Calculated properties

With RPBE on r2SCAN+rVV10 geometries, we obtain for a tetragonal PbTiO3(001) thin film (space group P4mm) with chromium (001) top and bottom electrodes shorted together (16 cation planes thick, ending in TiO2 below and PbO above, bcc Cr strained to fit the film, abrupt single-domain model, polarized toward the top interface) (remark: the same calculation in HSE06 missed its lab check; carriers spilled into the film in r2SCAN+rVV10, so barriers and fields reflect a pinned band edge, not the interface) a Schottky barrier for electrons Φ_Bn (P away from the contact) of 0.28 eV, an electron Schottky barrier height with polarization pointing toward the interface of -0.14 eV, a hole Schottky barrier height with polarization pointing away from the interface of 1.49 eV and a hole barrier Φ_h at the interface with positive bound polarization charge of 1.91 eV.